{"formula": "LaPd5Al2", "sg": "I4/mmm, no. 139", "xc": "HSE", "remark": "doubtful: it includes the strain energy of another functional's geometry", "heat of formation [eV per atom]": -1.08}